First-principles data

Formula & Symmetry & System & Theory & Remark & Result \\
\hline
Ge$_2$Si & Imma, orthorhombic & under +2.25% shear between [001] and [100] & GFN1-xTB (tight binding) & - & theoretical minimum direct band gap 0.153 eV \\
Bi & Pm$\bar{3}$m, cubic & P = 10 GPa & GGA-PBEsol & doubtful & density of states within about 0.2 eV of the Fermi energy 0.476 states/eV per atom \\